DFT results

We ran r2SCAN+rVV10 on potassium lithium iridium bromide (KLiIrBr6) in P-31c and found that its formation energy is -0.94 eV per atom.